Q: What does LDA (VWN) give for the (111) facet of fcc Ni (thickness t = 8.1 Å)?
A: The density of states within about 0.2 eV of the Fermi energy is 1.906 states/eV per atom, the spin polarization near the Fermi level is -81.15 % and the largest local spin magnetic moment μ_spin is 0.697 μ_B.

Q: What does DFT-PBEsol give for Ga2 Se1 Te1 (R-3m, no. 166)?
A: The density of states within about 0.2 eV of the Fermi energy is 0.399 states/eV per atom and the ⟨v_F⟩ is 9.646 10⁵ m/s.

Q: What does DFT-PBEsol give for Nb1 P2 Ti1 (Imm2, no. 44)?
A: The density of states within about 0.2 eV of the Fermi energy is 0.960 states/eV per atom and the ⟨v_F⟩ is 2.011 10⁵ m/s.

Q: What does PW91 give for the (001) facet of NaCl-type SnSb (thickness t = 15.2 Å)?
A: The density of states within about 0.2 eV of the Fermi energy is 0.514 states/eV per atom.

Task: estimate the DFT (LDA) result for the (010) facet of Nb1 Sc1 Si4 (Amm2, no. 38) (thickness t = 7.3 Å).
Answer: density of states within about 0.2 eV of the Fermi energy 0.658 states/eV per atom

Task: estimate the DFT (r2SCAN) result for the (11-20) facet of layered LiTiO2 (R-3m, no. 166) (thickness t = 8.6 Å).
Answer: density of states within about 0.2 eV of the Fermi energy 0.210 states/eV per atom

Q: What does DFT-PBEsol give for the (110) facet of Si4 Ta1 Ti1 (F222, no. 22) (thickness t = 8.3 Å)?
A: The density of states within about 0.2 eV of the Fermi energy is 0.548 states/eV per atom.

Task: estimate the DFT (LDA) result for the (111) facet of L12 AlFe3 (thickness t = 6.2 Å).
Answer: density of states within about 0.2 eV of the Fermi energy 1.074 states/eV per atom and largest local spin magnetic moment μ_spin 2.477 μ_B

Q: What does r²SCAN+rVV10 give for Ge2 Ni1 Pt1 (Pmc21, no. 26)?
A: The density of states within about 0.2 eV of the Fermi energy is 0.264 states/eV per atom.

Q: What does DFT (LDA) give for a (111) surface slab of Au1 Bi2 (around 8 angstroms thick, outermost bismuth swapped out for antimony)?
A: The density of states within about 0.2 eV of the Fermi energy is 0.518 states/eV per atom.

Task: estimate the DFT-PBE result for the (110) facet of Ag2 Sr1 (Imma, no. 74) (thickness t = 8.2 Å).
Answer: density of states within about 0.2 eV of the Fermi energy 0.491 states/eV per atom

Task: estimate the DFT-PBE result for a (010) surface slab of Ni1 Pt1 Si2 (thickness ≈ 12 Å, indices referred to the ordered cell, Ir substituted for the outermost Pt).
Answer: density of states within about 0.2 eV of the Fermi energy 0.374 states/eV per atom

Q: What does PBE+D3 give for a free-standing 2D crystal of Cu1 O2 Sn1 (P4mm, no. 99) (2 ML) (remark: doubtful)?
A: The density of states within about 0.2 eV of the Fermi energy is 0.317 states/eV per atom.

Q: What does DFT-PBE give for the (100) surface of V2RuCoSi2 (Pmn21) (3.7 Å film)?
A: The density of states within about 0.2 eV of the Fermi energy is 1.045 states/eV per atom.

Task: estimate the DFT-PBE result for the (10-10) facet of Al1 Mg1 (R-3m, no. 166) (thickness t = 3.5 Å) (remark: doubtful).
Answer: density of states within about 0.2 eV of the Fermi energy 0.583 states/eV per atom

Q: What does r²SCAN+rVV10 give for Cr1 Hf1 N3 Ti1 (Imm2, no. 44)?
A: The density of states within about 0.2 eV of the Fermi energy is 0.300 states/eV per atom, the spin polarization near the Fermi level is -25.40 % and the largest local spin magnetic moment μ_spin is 2.815 μ_B.